First-principles data

Mn-doped ZnO (P63mc, 2.78% of Zn sites substituted, 1.2×10²¹ cm⁻³), periodic neutral impurities, r2SCAN lattice of the undoped host, spin-orbit coupling neglected by HSE06 on r2SCAN geometries (remark: not checked against measurements; the valence band edge is ill-defined) => mean energy of the majority-spin Mn d level in the valence band above the valence band edge -0.23 eV, bottom of the majority-spin Mn d level in the valence band (above the valence band edge) -0.27 eV, upper bound of the majority-spin Mn d resonance in the valence band relative to the VBM -0.15 eV, occupancy of the spin-majority Mn-derived d level in the VB 100 %, share on Mn of the majority-spin Mn d level in the valence band 29 %